a mean-field microkinetic model on RPBE//rev-vdW-DF2 (worse than guessing on published processes) predicts that TiSi2 grown by thermal ALD on Si-terminated C49 TiSi2(021) (lattice axes ordered a < c < b) with the pulse sequence Ti(CH3CH(CH3)O)4 → SiH3Cl (doses: 10 Pa for 2 s then 100 Pa for 10 s, with 5 s purges) (remark: this model missed its lab check; growth from the precursor alone may be false; the model has no sink for the precursor's carbon, so any that stays limits growth; saturation is unsure, as dense layers rebuild the surface; no growth of TiSi2; that may be false, as this functional puts deposition too far uphill) has a net Si growth per cycle (100 °C) of 0.00 atoms/nm², a net Ti growth per cycle (100 °C) of 0.00 atoms/nm², a net Si growth per cycle (200 °C) of 0.00 atoms/nm², a net Ti growth per cycle (200 °C) of 0.00 atoms/nm², a net Si growth per cycle (300 °C) of 0.00 atoms/nm² and a net Ti growth per cycle (300 °C) of 0.00 atoms/nm².
a mean-field microkinetic model on rev-vdW-DF2 (worse than guessing on published processes) predicts that the TaSi2 film grown by thermal ALD from sequential Ta(CH3O)5 and SiH2I2 exposures, in that order, on Si-terminated TaSi2(10-12) (doses: 10 Pa for 2 s then 100 Pa for 10 s, with 5 s purges) (remark: this model missed its lab check; growth from the precursor alone may be false; the model has no sink for the precursor's carbon, so any that stays limits growth; some by-products' volatility is assumed; saturation is unsure, as dense layers rebuild the surface; no growth of TaSi2, with solid SiO2 favoured; that may be false, as this functional puts deposition too far uphill) has a net Si growth per cycle (200 °C) of 0.00 atoms/nm² and a net Ta growth per cycle (200 °C) of 0.00 atoms/nm².